First-principles data

When BaAgAuGeS4 in C2 is calculated with r2SCAN+rVV10 and r2SCAN, the hole Frohlich coupling is 1.34, the hole polaron binding is 27 meV, the hole polaron mass is 0.56 m_e and the mean longitudinal polar phonon is 20 meV.